First-principles data

When an O vacancy with added 2 H near the interface of amorphous Al2O3 on bixbyite In2O3(001) (4.7 Å into the bixbyite In2O3 from interface 1) is calculated with HSE06 (remark: one site in one model; a metastable level; the passivant doesn't stay bonded at the defect; this method missed its lab check), the transition level above valence band of bixbyite In2O3 (+4/+3) is 2.41 eV and the transition level above valence band of bixbyite In2O3 (+3/+2) is 1.72 eV.